According to hybrid DFT (HSE06), InScMo2O8 [P-3m1] has a calculated energy gap of 3.8 eV. According to hybrid DFT (HSE06), Ti3Si [I4/mmm] (on the lattice of Ti3Ge) has a calculated energy gap of 0.0 eV. At the M05 level, BeZnTe2 [#156] (-2.25% biaxial strain in the (0001) plane) shows a calculated energy gap of 3.2 eV. According to hybrid DFT (HSE06), Heusler MnFe2Si (+1.2% shear strain between [110] and [001]) has a calculated energy gap of 0.0 eV. At the rVV10 level, HfNbSnC [P-3m1] shows a calculated energy gap of 0.0 eV. At the PBEsol+DMFT level, NbRu2Ni [#123] shows a calculated energy gap of 0.0 eV. At the hybrid DFT (HSE06) level, wurtzite MgSe [P63mc] (-4.5% biaxial strain in the (10-10) plane) shows a calculated energy gap of 3.6 eV. In experiments on unstrained MgSe (zincblende, F-43m), the band gap is 4.0 eV. At the hybrid DFT (HSE06) level, InAl7N5AsP2 [Pm] shows a calculated energy gap of 0.3 eV.